Calculated properties

Ti2Sn3S4Se6 (#156)
functional: rVV10
formation enthalpy: -0.67 eV atom⁻¹

Sr2AgMg (#123)
functional: DFT-HSE06
remark: doubtful: it includes the strain energy of another functional's geometry
formation enthalpy: -0.12 eV atom⁻¹

Pt4Ni6LiAu (I4/mmm)
functional: vdW-DF
remark: doubtful: it includes the strain energy of another functional's geometry
formation enthalpy: -0.04 eV atom⁻¹

ZnScGaS3Te (#1)
functional: MACE-MPA-0+D3(BJ) (machine-learned potential)
formation enthalpy: -0.95 eV atom⁻¹

TiCoAgCu (#216)
functional: DFT-r2SCAN
formation enthalpy: 0.08 eV atom⁻¹

CsKLi2Sn2S4 (#8)
functional: DFT-PBEsol
formation enthalpy: -0.98 eV atom⁻¹

LiBaAlBi2 (#119)
functional: r2SCAN+D3(BJ)
remark: doubtful: it includes the strain energy of another functional's geometry
formation enthalpy: -0.66 eV atom⁻¹

Ti4RuPtSi4 (#12)
functional: DFT-PBEsol
formation enthalpy: -0.84 eV atom⁻¹

Sr2PbS3 (#164)
functional: WC
formation enthalpy: -1.66 eV atom⁻¹

CaRh3InGe (#187)
functional: r2SCAN+D3(BJ)-ATM+SOC
formation enthalpy: -0.55 eV atom⁻¹

Ir3PtAl4 (#123)
functional: DFT (LDA)
remark: doubtful: it includes the strain energy of another functional's geometry
formation enthalpy: -1.00 eV atom⁻¹

CaZnO2 (P3121)
functional: DFT-r2SCAN
formation enthalpy: -2.33 eV atom⁻¹

YCd2SbO6 (#146)
functional: DFT (LDA)
remark: doubtful: it includes the strain energy of another functional's geometry
formation enthalpy: -2.14 eV atom⁻¹

TiGaSb (P4/nmm)
functional: DFT (LDA)
formation enthalpy: -0.39 eV atom⁻¹

Ag6In (#12)
functional: r2SCAN+SOC
remark: doubtful: it includes the strain energy of another functional's geometry
formation enthalpy: -0.03 eV atom⁻¹

Fe6SbSi (P4/mmm)
functional: SOGGA11
formation enthalpy: -0.09 eV atom⁻¹

Ga4AlN4Sb (#44)
functional: DFT-r2SCAN
formation enthalpy: -0.36 eV atom⁻¹

TiCrRu2Ir4 (#123)
functional: DFT-HSE06
formation enthalpy: -0.26 eV atom⁻¹

GaBP2 (#156)
functional: r2SCAN+D3(BJ)
remark: doubtful: it includes the strain energy of another functional's geometry
formation enthalpy: -0.20 eV atom⁻¹

Ti2RuRh (#225)
functional: SCAN
formation enthalpy: -0.87 eV atom⁻¹

RhCu7 (#123)
functional: N12
formation enthalpy: 0.01 eV atom⁻¹

Sn2As2Te5 (P-3m1)
functional: SCAN
remark: doubtful: it includes the strain energy of another functional's geometry
formation enthalpy: -0.07 eV atom⁻¹

TiNbAl6 (#12)
functional: LAK
remark: doubtful: it includes the strain energy of another functional's geometry
formation enthalpy: -0.46 eV atom⁻¹

BaCaZnCd (#216)
functional: DFT-PBEsol
formation enthalpy: -0.21 eV atom⁻¹

ZrWSi (#189)
functional: DFT (LDA)
formation enthalpy: -0.59 eV atom⁻¹

Mg2ScGe (#123)
functional: PET-OMat-S (machine-learned potential)
formation enthalpy: -0.35 eV atom⁻¹

ZrNi2Ge (P63/mmc)
functional: DFT-PBEsol
formation enthalpy: -0.68 eV atom⁻¹

YAlSi2 (P-3m1)
functional: DFT-PBEsol
formation enthalpy: -0.50 eV atom⁻¹

Pd5In (#155)
functional: DFT-r2SCAN
formation enthalpy: -0.33 eV atom⁻¹

TiIrSi2 (#31)
functional: DFT-HSE06
remark: doubtful: it includes the strain energy of another functional's geometry
formation enthalpy: -0.67 eV atom⁻¹

AgAuCuTaTe4 (P222)
functional: r2SCAN+SOC
remark: doubtful: it includes the strain energy of another functional's geometry
formation enthalpy: -0.29 eV atom⁻¹

ZnHg2S3 (Cc)
functional: DFT-HSE06
formation enthalpy: -0.48 eV atom⁻¹